First-principles data

- ordered Hf0.5Zr0.5N (space group P-6m2): rMS-RPBEl density of states within about 0.4 eV of the Fermi level 0.248 states/eV per atom
- MoSi7C8 (space group I-4m2): r²SCAN+D3(BJ)-ATM density of states within about 0.4 eV of the Fermi level 0.074 states/eV per atom, spin polarisation near the Fermi level 52.49 %, largest spin moment on one atom 1.097 μB
- Ag2AsS3 (space group Cm): r2SCAN density of states within about 0.4 eV of the Fermi level 0.341 states/eV per atom
- Ca2Ru3CoB4 (space group P-4m2), Cu on the Ru site (site 3 of 3), 1 out of 12: r2SCAN density of states within about 0.4 eV of the Fermi level 0.411 states/eV per atom
- Fe3PtNi4 (space group R-3m): N12 density of states within about 0.4 eV of the Fermi level 1.133 states/eV per atom, spin polarisation near the Fermi level -57.65 %, largest spin moment on one atom 2.591 μB
- La2Pt3NiGa4 (space group P-4m2), neutral Ni antisite on the Pt site (4-fold site), 30-atom supercell: r2SCAN density of states within about 0.4 eV of the Fermi level 0.663 states/eV per atom
- ZrPtIn (space group F-43m): SCAN+rVV10 density of states within about 0.4 eV of the Fermi level 1.226 states/eV per atom
- CaPdZn2Ge (space group C2), Au on the Zn site (5-fold site), 1 out of 10: SOGGA (remark: doubtful: the cells may differ in a second way, such as a distortion that only some of them made, so their differences needn't come from the stated change) density of states within about 0.4 eV of the Fermi level 0.425 states/eV per atom
- La2AuGe (space group P4/mmm), neutral Au interstitial, 32-atom cell: r2SCAN density of states within about 0.4 eV of the Fermi level 0.723 states/eV per atom
- Sc6Se5S (space group C2/m): MS-B86bl density of states within about 0.4 eV of the Fermi level 0.329 states/eV per atom
- HfPd2P2 (space group P-3m1): PBEsol density of states within about 0.4 eV of the Fermi level 0.545 states/eV per atom
- YZr2N3 (space group I4/mmm), C on the N site (next to 1 Y and 5 Zr), 1 out of 15: PBEsol density of states within about 0.4 eV of the Fermi level 0.245 states/eV per atom
- Ge2Si5C5Sn2 (space group R3m), Pb on the Ge site (site 2 of 2), 1 out of 6: optPBE-vdW density of states within about 0.4 eV of the Fermi level 0.157 states/eV per atom
- PuNiGa (space group P31m), Ta substituting for Pu, 1 in 9: mBEEF (remark: not the ground state) density of states within about 0.4 eV of the Fermi level 1.923 states/eV per atom, spin polarisation near the Fermi level 72.13 %, net spin moment of the cell 41.45 μB, largest spin moment on one atom 5.308 μB
- BaCu2Al3 (space group P6/mmm): SG4 density of states within about 0.4 eV of the Fermi level 0.383 states/eV per atom
- BaMnAlIn2 (space group P4/mmm): r2SCAN density of states within about 0.4 eV of the Fermi level 0.464 states/eV per atom, shear modulus (Hill average) 37.97 GPa, Young's modulus (Hill average) 95.10 GPa, Poisson's ratio (Hill average) 0.252, longitudinal speed of sound in a polycrystal 4.369 km/s, transverse speed of sound in a polycrystal 2.515 km/s